Formula; System; Functional; Remark; Thermodynamic threshold (T = 0 K) [eV]
the gas-phase dissociative electron attachment e⁻ + BCl2(NEtMe) → BCl2⁻ + NEtMe; -; PBE0-D3(BJ)//ωB97X-D3(BJ); not checked against measurements; 3.99
gas-phase DEA reaction CrOCl₄ + e⁻ → CrOCl₃⁻ + Cl; -; B2GP-PLYP-D3(BJ)//ωB97X-D3(BJ); not checked against measurements; -3.60
gas-phase ion-pair formation e⁻ + FeCpMe(CO) → FeCp(CO)⁺ + CH3⁻ + e⁻; -; PBE0-D3(BJ)//ωB97X-D3(BJ); "not checked against measurements; a ground state's spin is unsure"; 8.86
process NFCl₂(g) + e⁻ → NFCl(g) + Cl⁺(g) + 2e⁻; -; r2SCAN-D4//ωB97X-D3(BJ); not checked against measurements; 14.43
the gas-phase ion-pair formation e⁻ + SiCl3(NSi2H6) → SiCl3⁻ + NSi2H6⁺ (rearranged) + e⁻; -; CCSD(T)//ωB97X-D3(BJ); not checked against measurements; 7.90
gas-phase ion-pair formation e⁻ + MeCp → C5H4⁻ (SMILES [C]1C=CC=C1) + CH3⁺ + e⁻; parent molecule: methylcyclopentadienyl radical; ωB97M-V//ωB97X-D3(BJ); not checked against measurements; 12.57
gas-phase ion-pair formation e⁻ + Mo(iPrCp) → Mo⁺ + iPrCp⁻ + e⁻; -; ωB97M-V//ωB97X-D3(BJ); not checked against measurements; 7.49
gas-phase dissociative electron attachment e⁻ + WMe3 → WMe2 + CH3⁻; -; PBE0-D3(BJ)//ωB97X-D3(BJ); not checked against measurements; 3.03
the gas-phase ion-pair formation e⁻ + SiH2=NH → SiH2⁺ + NH⁻ + e⁻; parent molecule: silanimine; B2GP-PLYP-D3(BJ)//ωB97X-D3(BJ); not checked against measurements; 13.33
gas-phase dissociative ionization e⁻ + Rh(C5Me5)(CO) → Rh(CO)⁺ + C5Me5 + 2 e⁻; -; ωB97M-V//ωB97X-D3(BJ); "not checked against measurements; a ground state's spin is unsure"; 10.45
gas-phase dissociative electron attachment e⁻ + TaCl(OMe) → TaCl + OCH3⁻; -; PBE0-D3(BJ)//ωB97X-D3(BJ); "not checked against measurements; a ground state's spin is unsure"; 3.98
ReBr₄⁺ + Br + 2e⁻ channel in electron ionization of gaseous ReBr₅; -; PBE0-D3(BJ)//ωB97X-D3(BJ); not checked against measurements; 9.88
gas-phase dissociative electron attachment e⁻ + SiMe3(vinyl) → SiMe2(vinyl)⁻ + CH3; -; PBE0-D3(BJ)//ωB97X-D3(BJ); not checked against measurements; 2.82
the gas-phase dissociative electron attachment e⁻ + PhCN → Ph + CN⁻; parent molecule: benzonitrile; ωB97M-V//ωB97X-D3(BJ); not checked against measurements; 1.84
the gas-phase dissociative ionization e⁻ + In(CF3) → In⁺ + CF3 + 2 e⁻; -; ωB97M-V//ωB97X-D3(BJ); not checked against measurements; 8.27
gas-phase dissociative ionization e⁻ + nBuSH → CH3CH2CH2CH2S⁺ (rearranged) + H + 2 e⁻; parent molecule: 1-butanethiol; r2SCAN-D4//ωB97X-D3(BJ); not checked against measurements; 9.71
gas-phase dissociative ionization e⁻ + Rh(thd)(CO)2 → Rh(CO)2 + thd⁺ (rearranged) + 2 e⁻; thd: 2,2,6,6-tetramethyl-3,5-heptanedionato; ωB97M-V//ωB97X-D3(BJ); not checked against measurements; 10.25
electron-impact ion-pair formation from gas-phase CF₃CH₂CF₃ yielding rearranged CF₃CH₂⁺ and the CF₃⁻ anion; parent molecule: 1,1,1,3,3,3-hexafluoropropane; r2SCAN-D4//ωB97X-D3(BJ); not checked against measurements; 11.35
electron-impact ion-pair formation from gas-phase SrBr₂ giving SrBr⁺ and Br⁻; -; B2GP-PLYP-D3(BJ)//ωB97X-D3(BJ); not checked against measurements; 6.61
gas-phase DEA reaction SiH₃Br + e⁻ → SiH₃⁻ + Br; -; PBE0-D3(BJ)//ωB97X-D3(BJ); not checked against measurements; 2.54
gas-phase dissociative electron attachment e⁻ + RuCpCl(CO) → RuCp(CO)⁻ + Cl; -; B2GP-PLYP-D3(BJ)//ωB97X-D3(BJ); not checked against measurements; 2.77
gas-phase DEA reaction e⁻ + TeS → Te + S⁻; -; B2GP-PLYP-D3(BJ)//ωB97X-D3(BJ); not checked against measurements; 1.22
gas-phase dissociative ionization e⁻ + SiCpF → SiCp + F⁺ + 2 e⁻; -; PBE0-D3(BJ)//ωB97X-D3(BJ); not checked against measurements; 23.53
process AlFBr₂(g) + e⁻ → AlFBr(g) + Br⁺(g) + 2e⁻; -; B2GP-PLYP-D3(BJ)//ωB97X-D3(BJ); not checked against measurements; 15.85